Simulation summary

We ran ωB97M-V//ωB97X-D3(BJ) on gaseous Hf(CH2)(CH3)Cp2 and found that its ground-state spin multiplicity is 2.
We ran ωB97M-V//ωB97X-D3(BJ) on gaseous MoCl(PMe3)2 (name: chlorobis(trimethylphosphine)molybdenum) and found that its ground-state spin multiplicity is 4.
We ran ωB97M-V//PBE0-D3(BJ) on gaseous SCl and found that its ground-state spin multiplicity is 2.
When gaseous WI3 (name: tungsten triiodide) is calculated with ωB97M-V//ωB97X-D3(BJ), the ground-state spin multiplicity is 4.